Simulation summary

HISS predicts that a Si dangling bond (backed by three Si, a centre of the Pb family) with added SH near the interface of SiO2 on Si0.75Ge0.25(110) strained to Si (0.8 Å into the Si0.75Ge0.25 from interface 2) (remark: one site in one model; the site was built around H, so may be tight; a lower structure may be missing; not checked against measurements) has a binding energy (positive if bound) relative to a free SH radical (charge 0 before and after) of 1.85 eV, a binding energy (positive if bound) relative to a free SH radical (Fermi level at the VBM of Si0.75Ge0.25) of 1.83 eV, a binding energy (positive if bound) relative to a free SH radical (Fermi level at mid-gap of Si0.75Ge0.25) of 1.85 eV and a binding energy (positive if bound) relative to a free SH radical (Fermi level at the CBM of Si0.75Ge0.25) of 1.85 eV. HSE06 gives a Si dangling bond (backed by three Si) with added SH near the HfSiO4/Si(001) interface (0.6 Å into the Si from interface 2, the lower (001) face of Si against HfSiO4) (remark: one site in one model; the site was built around H, so may be tight; a lower structure may be missing; its depth differs with its charge; not checked against measurements) a binding energy (positive if bound) relative to a free SH radical (charge 0 before and after) of 2.90 eV, a binding energy (positive if bound) relative to a free SH radical (Fermi level at the VBM of Si) of 2.82 eV, a binding energy (positive if bound) relative to a free SH radical (Fermi level at mid-gap of Si) of 2.90 eV and a binding energy (positive if bound) relative to a free SH radical (Fermi level at the CBM of Si) of 2.63 eV. HSE06 predicts that the Si dangling bond backed by Si_2O, with added SH, in the interface region of HfO2 on a Si(001) substrate (0.6 Å into the Si from interface 2, the lower (001) face of Si against HfO2) (remark: one site in one model; the site was built around H, so may be tight; a lower structure may be missing; the passivant also bonds to other atoms; not checked against measurements) has a binding energy (positive if bound) relative to a free SH radical (charge 0 before and after) of 3.20 eV, a binding energy (positive if bound) relative to a free SH radical (Fermi level at the VBM of Si) of 2.88 eV, a binding energy (positive if bound) relative to a free SH radical (Fermi level at mid-gap of Si) of 3.20 eV and a binding energy (positive if bound) relative to a free SH radical (Fermi level at the CBM of Si) of 3.08 eV. HSE06 predicts that a Ge dangling bond (backed by two Si and one Ge) with added SH near the interface of SiO2 on relaxed Si0.5Ge0.5(001) (0.9 Å into the Si0.5Ge0.5 from interface 1) (remark: one site in one model; the site was built around H, so may be tight; a lower structure may be missing; not checked against measurements) has a binding energy (positive if bound) relative to a free SH radical (charge 0 before and after) of 2.44 eV, a binding energy (positive if bound) relative to a free SH radical (Fermi level at the VBM of Si0.5Ge0.5) of 2.44 eV, a binding energy (positive if bound) relative to a free SH radical (Fermi level at mid-gap of Si0.5Ge0.5) of 2.28 eV and a binding energy (positive if bound) relative to a free SH radical (Fermi level at the CBM of Si0.5Ge0.5) of 1.82 eV.